Relaxed structures from a DFT study of these cases:
- a 2-atom Sn cluster on monolayer 1T-SnS2
- a single Sn adatom on monolayer 1T-SnS2
- a 3-atom Sn cluster on monolayer 1T-SnS2
- a 4-atom Sn cluster on monolayer 1T-SnS2
- a 5-atom Sn cluster on monolayer 1T-SnS2
- a 6-atom Sn cluster on monolayer 1T-SnS2

They can include metastable forms and reference structures, such as a clean host or a free molecule. Learned potentials proposed many of the starting structures, and made any amorphous part.

A slab (S32Sn22), relaxed in PBEsol:
54
Lattice="14.5828 0 0 7.2914 12.629 0 0 0 21.3437" pbc="T T F"
S 7.333 8.407 1.944
S 10.896 8.406 1.944
S 14.532 8.387 1.921
S 18.279 8.387 1.925
S 12.705 11.59 1.929
S 16.404 11.563 1.899
S 20.106 11.588 1.93
S 3.643 2.129 2.036
S 10.93 2.15 2
S 14.584 2.128 2.037
S 7.299 2.151 1.998
S 5.478 5.218 2.004
S 12.751 5.217 2.005
S 16.407 5.245 2.038
S 9.115 5.25 1.987
S 9.113 11.584 1.993
Sn 16.404 9.432 3.235
Sn 7.254 0.027 3.351
Sn 10.974 0.024 3.352
Sn 5.533 9.467 3.377
Sn 12.696 9.467 3.373
Sn 0.011 0.009 3.477
Sn 3.634 0.009 3.475
Sn 5.463 3.147 3.526
Sn 12.766 3.147 3.528
Sn 1.823 3.158 3.541
Sn 9.114 3.198 3.511
Sn 3.697 6.266 3.463
Sn 7.306 6.308 3.457
Sn 10.924 6.308 3.459
Sn 14.533 6.268 3.462
Sn 9.115 9.478 3.458
S 14.582 10.534 4.816
S 18.228 10.533 4.819
S 9.115 7.374 4.936
S 7.29 10.52 4.941
S 10.94 10.521 4.941
S 1.823 1.04 4.988
S 5.488 1.029 4.96
S 9.113 0.952 4.957
S 12.74 1.029 4.962
S 3.665 4.198 5.021
S 7.287 4.222 4.981
S 10.941 4.222 4.982
S 14.564 4.198 5.021
S 5.516 7.41 4.962
S 12.714 7.413 4.962
S 16.405 7.531 5.047
Sn 14.794 7.824 7.215
Sn 18.029 7.847 7.213
Sn 13.875 10.839 7.261
Sn 18.914 10.87 7.267
Sn 9.093 0.097 7.561
Sn 16.399 9.941 8.575

A slab (S32Sn22), relaxed in rev-vdW-DF2:
54
Lattice="14.7316 0 0 7.3658 12.7579 0 0 0 21.5616" pbc="T T F"
S 14.686 8.486 1.941
S 18.458 8.482 1.946
S 16.572 11.679 1.931
S 7.368 2.167 2.022
S 11.047 2.166 2.025
S 5.537 5.273 2.026
S 9.208 5.308 2.016
S 12.877 5.271 2.029
S 16.576 5.284 2.05
S 7.402 8.489 1.962
S 11.012 8.49 1.962
S 9.208 11.703 2.015
S 12.838 11.712 1.954
S 20.306 11.71 1.955
S 3.682 2.147 2.061
S 14.732 2.146 2.061
Sn 16.571 9.529 3.287
Sn 7.33 0.026 3.393
Sn 11.083 0.023 3.395
Sn 5.587 9.563 3.406
Sn 12.828 9.564 3.404
Sn 0.012 0.007 3.512
Sn 3.672 0.008 3.512
Sn 9.208 3.229 3.54
Sn 3.731 6.33 3.492
Sn 14.686 6.333 3.493
Sn 7.379 6.372 3.493
Sn 11.038 6.373 3.496
Sn 9.207 9.571 3.479
Sn 1.841 3.188 3.577
Sn 5.517 3.182 3.559
Sn 12.898 3.181 3.561
S 14.724 10.643 4.881
S 18.422 10.642 4.883
S 1.842 1.049 5.037
S 5.545 1.049 5.005
S 9.206 0.97 5.004
S 12.871 1.047 5.006
S 7.363 4.259 5.026
S 11.052 4.26 5.027
S 5.578 7.49 5.002
S 9.207 7.451 4.977
S 12.835 7.493 5.005
S 7.37 10.622 4.98
S 11.044 10.622 4.978
S 3.702 4.234 5.07
S 14.713 4.232 5.071
S 16.575 7.619 5.12
Sn 14.95 7.872 7.333
Sn 18.216 7.898 7.332
Sn 13.999 10.936 7.363
Sn 19.128 10.969 7.368
Sn 9.188 0.109 7.653
Sn 16.569 10.041 8.678
